## the transition state in the aqueous cleavage of the In-N bond of In(OH)F(H2O)-NHIn(OH)2(H2O) (a cluster model of InN) by water, 3 further explicit waters, in pure water, hydrolysis; at this point: In-N breaks and H transfer
ωB97M-V/SMD//B3LYP-D4 results
Wiberg bond index of the In–N bond to the leaving group: 0.11
charge of the central In in Knizia's intrinsic atomic orbital scheme: 1.60 e
leaving-nitrogen IAO charge: -1.02 e